First-principles data

At the r2SCAN+D4 level, Si2SeS3 (P21) shows an enthalpy of mixing ΔH_mix from the P21/c end members SiS2 and SiSe2 of 4.901 meV per atom.